Calculated properties

- titanium vanadium silicide Ti4VSi3 (I4/mcm), (111) slab: r2SCAN meta-GGA WF 4.18 eV